Calculations on orthorhombic Li<sub>3</sub>UO<sub>3</sub>N (Fmmm) (temperature: 300) with PET-OMat, anharmonic (SCPH), on a structure that the potential relaxed and DFT didn't yield a lowest static mode wavenumber in the superlattice at 300 K from SCPH using a machine-learned force field of 37 cm^-1, a SCPH static frequency of the lowest cell-doubling phonon at 300 K with an MLIP of 37 cm^-1, a lattice anharmonicity σ for thermal plus zero-point displacements at 300 K by SCPH with a machine-learning force field of 0.25, a vibrational free energy at 300 K from SCPH with a machine-learned potential of 37.6 meV per atom, a temperature above which the structure is dynamically stable by SCPH with a machine-learning interatomic potential of 0.0 K and a lattice anharmonicity σ at 300 K (SCPH with a machine-learned force field, zero-point effects omitted) of 0.24.

Calculations on tetragonal Sr<sub>8</sub>As<sub>5</sub>Br (I-4) with G0W0@r2SCAN (with r2SCAN's spin-orbit coupling added) yield a calculated direct bandgap E<sub>g</sub>,dir (G0W0 with SOC) of 2.19 eV and a calculated minimum direct gap minus fundamental gap from G0W0 with spin-orbit coupling of 0.00 eV.

Calculations on K2RuSn4 (I4/mcm) with r2SCAN yield an atomic volume of 36.5 Å³/atom.

Calculations on the orthorhombic GaSi<sub>4</sub>As(013) surface (P2<sub>1</sub>2<sub>1</sub>2<sub>1</sub>) with r2SCAN yield a specific surface energy of 1.24 J m⁻².